BeTiB (P6$_{3}$/mmc, no. 194); r2SCAN meta-GGA; 300 K resistivity of 8-nm-wide square nanowires calculated with the r²SCAN functional 23.5 micro-ohm cm